First-principles data

L12 LaTl₃ in Pm3̄m was studied in DFT-PBE, where its DOS near EF (about ±0.2 eV) equals 0.585 states/eV per atom, its average Fermi velocity equals 5.872 10⁵ m/s, its Hill shear modulus equals 19.66 GPa, its aggregate Young's modulus Y (VRH) equals 51.38 GPa, its elastic modulus C11 equals 64.38 GPa and its elastic modulus C12 equals 34.24 GPa.
Within DFT-PBEsol, ZrCo3B2 in P6/mmm is found to have a DOS near EF (about ±0.2 eV) of 0.548 states/eV per atom.
Within DFT-PBE, TiMoSi4 in Amm2 is found to have a DOS near EF (about ±0.2 eV) of 0.590 states/eV per atom.
TaTi₃Si₂Ge₂ in Pmmm (ε_[010] = +4.5%, uniaxial) was studied in DFT (r2SCAN), where its DOS near EF (about ±0.2 eV) equals 0.530 states/eV per atom, its energy relative to the unstrained structure equals 11.54 meV atom⁻¹ and its axial stress under uniaxial loading (tensile positive) equals 5.367 GPa.
rock-salt NbN was studied in r²SCAN+rVV10 (remark: doubtful), where its DOS near EF (about ±0.2 eV) equals 0.428 states/eV per atom.
Within DFT (r2SCAN), MoPAs in Cmc2₁ (ε_[100] = +3.6%, uniaxial) is found to have a DOS near EF (about ±0.2 eV) of 0.194 states/eV per atom, an energy relative to the unstrained structure of 14.40 meV atom⁻¹ and an axial stress under uniaxial loading (tensile positive) of 8.002 GPa.
Nb₂Mo₃ in C2/m (ε_[100] = +2%, uniaxial) was studied in DFT-PBEsol, where its DOS near EF (about ±0.2 eV) equals 0.555 states/eV per atom, its energy relative to the unstrained structure equals 3.804 meV atom⁻¹ and its axial stress under uniaxial loading (tensile positive) equals 3.640 GPa.
D022 MoAl₃ was studied in DFT (r2SCAN), where its DOS near EF (about ±0.2 eV) equals 0.667 states/eV per atom, its average Fermi velocity equals 3.602 10⁵ m/s, its elastic modulus C11 equals 168.9 GPa, its elastic modulus C12 equals 195.7 GPa, its elastic modulus C13 equals 86.45 GPa and its elastic modulus C33 equals 278.8 GPa.